Calculated properties

nickel copper telluride (NiCuTe) (space group F-43m), (110)-oriented surface, slab thickness = 8.2 Å
functional: hybrid DFT (HSE06)
remark: doubtful: it includes the strain energy of another functional's geometry
γ_surf: 0.72 J m⁻²